Simulation summary

When an O atom (bonded to 3 In at 2.09 to 2.18 Å) in non-crystalline In–Ga–Zn oxide with [In]:[Ga]:[Zn] = 10:1:1 (defect-free, quenched sample 6) is calculated with r2SCAN with semicore states (remark: such values missed their lab check; a learned potential made the glass), the quadrupole coupling C_Q of ¹⁷O is 2.50 MHz.